Calculated properties

When hexagonal MoTe2(0001) on t-ZrO2(101) is calculated with r2SCAN+rVV10 with HSE06 band edges, the valence-band offset (MoTe2 minus ZrO2) is 2.55 eV and the conduction-band offset (MoTe2 minus ZrO2) is -1.93 eV.